First-principles data

Task: estimate the HSE06 result for ThK4O4 (C2/m).
Answer: CBM effective mass 0.74 m₀

Task: estimate the mBEEF result for Be4CsAs3 (P4/mmm) (+3% uniaxial deformation along [001]).
Answer: CBM effective mass 0.40 m₀

Q: What does MVS give for SnCl2F (I4/mmm) (at 6 gigapascals)?
A: The CBM effective mass is 0.26 m₀.

Q: What does LDA give for NaRb2P (P6_3/mmc)?
A: The CBM effective mass is 0.13 m₀.

Q: What does rev-vdW-DF2 give for ordered BiScSe2Te0.25S0.75 (Pm) (at the lattice parameters of Bi4As4Se8TeS3) (remark: doubtful)?
A: The CBM effective mass is 0.30 m₀.

Task: estimate the HSE06 result for MgCd3Zn2S6 (P3m1) (-2% biaxial strain in the (11-20) plane).
Answer: CBM effective mass 0.21 m₀

Task: estimate the r2SCAN result for AlYLa2O6 (I4/m).
Answer: CBM effective mass 0.77 m₀

Task: estimate the r2SCAN+rVV10 result for Cr2SSe2 (R-3m) (remark: doubtful: the gap is so narrow that the bands may be inverted).
Answer: CBM effective mass 0.37 m₀

Task: estimate the PBEsol result for chalcopyrite CuBSe2 (I-42d) (+1% biaxial (100) strain at constant perpendicular cell length).
Answer: CBM effective mass 0.43 m₀

Q: What does r2SCAN+D3(BJ) give for CuAs2O4 (P42/mbc) (-0.75% biaxial strain in the (110) plane) (remark: doubtful)?
A: The CBM effective mass is 2.78 m₀.

Q: What does optB88-vdW give for ordered W0.5Mo0.5Se0.75Te1.25 (P3m1) ((0001)-plane biaxial strain: -1.5%)?
A: The CBM effective mass is 0.54 m₀.

Task: estimate the r2SCAN+rVV10 result for Te2Se (P63mc) (+3% uniaxial strain along [0001], other dimensions held).
Answer: CBM effective mass 0.12 m₀